First-principles data

- diamond cubic elemental silicon, cadmium at an interstitial site, charge +1, spin 1/2, about Td symmetry, nucleus: Si with 4 Si at 2.35 Å, 9.73 Å from the atom with the most spin, mean of 12 alike: r2SCAN on HSE06 geometries (remark: this charge is never the stable one; probably depends on the cell's size) spin density integrated over the atom's Voronoi cell 0.005 electrons
- amorphous InGaZnO4, In atom (bonded to 6 O; 3.88 Å from the defect) at an O vacancy holding one H (charge +1; as H on metal; the missing O was bonded to 2 In and 1 Zn; nearest metals In at 2.0 Å, In at 2.2 Å, Zn at 2.6 Å, Ga at 3.4 Å and Ga at 3.6 Å): LAK on r2SCAN geometries (remark: such values missed their lab check, which had only other elements; a learned potential made the glass; includes a lasting rearrangement of the glass) ¹¹⁵In quadrupolar coupling constant C_Q -220 MHz
- solid Ti(C7H13BN)Cl3, molecular crystal, space group P21, 2 formula units per primitive cell: rev-vdW-DF2 closest intermolecular Cl···C contact 3.41 angstrom
- h-boron nitride (No. 194), rhenium substituting for boron: DD-RSH-CAM (remark: spin-orbit coupling matters here, and is left out; less sure for a partly filled d or f shell) (+1/+2) CTL above the VBM 1.69 eV, (+1/+2) CTL below the CBM 5.04 eV, (0/+1) CTL above the VBM 3.02 eV, (0/+1) CTL below the CBM 3.71 eV, (-1/0) CTL above the VBM 4.71 eV, (-1/0) CTL below the CBM 2.02 eV
- the gas-phase dissociative electron attachment e⁻ + CH3CHFCH3 → CH3CHFCH2⁻ (as loosely held pieces) + H, parent molecule: 2-fluoropropane: CCSD(T)//ωB97X-D3(BJ) (remark: not checked against measurements) thermochemical onset at 0 K 2.54 eV
- (111) surface of platinum carrying 0.9 F per nm² on the terrace, etch step *PtF5 + *F → PtF6(g) (the Pt is an adatom, and takes F from the terrace), 1.07 nm² surface cell: r2SCAN+rVV10 (remark: its electronic state is in doubt; other bonds change too) transition-state Bader charge of the reacting F atom -0.55 e
- amorphous HfO2 with 6.7×10¹⁴ OH/cm², reaction [C4H9S]* + Hf(NEtMe)4 → NEtMe* + [C4H9S]Hf(NEtMe)3 (Hf(NEtMe)4 = tetrakis(ethylmethylamido)hafnium) at a full inhibitor layer of butanethiol (bound by BuSH + OH* → C4H9S* + H2O; 3.3 per nm²), 1.19 nm² supercell: optB88-vdW//r2SCAN+rVV10 (remark: not checked against measurements; from a constrained structure, not a true saddle; one patch of a glass that a learned potential made) transition-state energy referenced to the reactants at infinite separation -0.08 eV, ΔE‡ (from the adsorbed state) 1.10 eV
- Ni + Sn system (two neutral atoms in free space), zero of energy at infinitely separated atoms, lowest electronic state obtained: scalar-relativistic PBE0 (remark: not checked against measurements) interaction energy at a separation of 0.7 Å 643.2 eV, interaction energy at a separation of 0.8 Å 393.6 eV, interaction energy at a separation of 0.9 Å 247.8 eV, interaction energy at a separation of 1 Å 157.0 eV, interaction energy at a separation of 1.1 Å 98.08 eV, interaction energy at a separation of 1.2 Å 61.11 eV
- gas-phase reaction Rh(CH2CHCH2)3 + N2H4 → Rh(CH2CHCH2)2(NH2NH) + CH3CHCH2: PBE0-D3(BJ)//ωB97X-D3(BJ) (remark: the same calculation in ωB97M-V missed its lab check on transition metals' reaction enthalpies) enthalpy of reaction at 298 K 20.6 kJ mol⁻¹
- dissociation of gaseous Bi(NH2)3 into Bi(NH2)2 and NH2: ωB97M-V//ωB97X-D3(BJ) (remark: not checked against measurements) bond dissociation energy (BDE) at 0 K 2.49 eV
- cubic strontium titanium oxide, carbon substituting for strontium: HSE06 + a hydrogenic model with r2SCAN's band mass (remark: the host's gap is unsure) (+1/+2) CTL above the VBM 3.33 eV, (+1/+2) CTL below the CBM 0.00 eV, (0/+1) CTL above the VBM 3.33 eV, (0/+1) CTL below the CBM 0.00 eV
- anatase polymorph of TiO2 with 4 In and 4 Ta incorporated substitutionally at Ti sites for every 8 formula units, most stable of the configurations tested, unstressed P2/c structure, axes as in ideal anatase with a ≤ b, single-domain constant-strain values at 0 K: DFT-PBEsol (remark: the same calculation in r2SCAN+rVV10 missed its lab check) avg. static dielectric constant κ 12.2, static dielectric constant along a 12.7, static κ along the b axis 12.7, static dielectric constant along c 11.4
- an isolated pair of neutral Zn and Mo atoms, lowest electronic state found, spin-unrestricted: scalar-relativistic r2SCAN spin-squared expectation value ⟨S²⟩ at 2.2 Å 12.01, spin-squared expectation value ⟨S²⟩ at 2.4 Å 12.02, spin-squared expectation value ⟨S²⟩ at 2.6 Å 12.02
- Ru(0001)-supported Mn6 cluster, most favorable adsorption geometry found, cluster unreacted with the surface: DFT-PBEsol (remark: the same calculation in r2SCAN+rVV10 missed its lab check; a larger cell may hold a lower, longer shape) energy per atom to break the cluster up completely into isolated adatoms on the surface 0.24 eV, energy cost of splitting off one atom as an isolated adatom 0.40 eV, average binding energy per atom of the supported cluster, free-atom reference (positive = bound) 4.23 eV, fragmentation energy, N → 4 + 2 atoms, both fragments adsorbed 0.68 eV, fragmentation energy, N → 3 + 3 atoms, both fragments adsorbed 0.56 eV
- vacancy-compensated Sr-doped Pca2₁ HfO2, Sr on 6.25% of cation sites and vacancies on 3.12% of O sites, (001) layer strained biaxially by -2%, random alloy modelled by a single Hf30Sr2O62 SQS, no domain walls, long axis as 1 and polarization direction as 3, fluorite taken as the nonpolar reference: DFT-PBEsol (remark: not checked against measurements) piezoelectric stress coefficient e33 -0.87 C/m², piezoelectric stress coefficient e31 -0.72 C/m², piezoelectric stress coefficient e32 -1.65 C/m², piezoelectric stress coefficient e15 -0.04 C/m², piezoelectric stress coefficient e24 0.59 C/m²
- reaction Ti(N(CH3)2)2CpN* → Ti(N(CH3)2)CpN* + N(CH3)2* on N/Ti-terminated TiN(100): rev-vdW-DF2 (remark: this method puts whole depositions too far uphill) energy of reaction with all species adsorbed separately -0.53 eV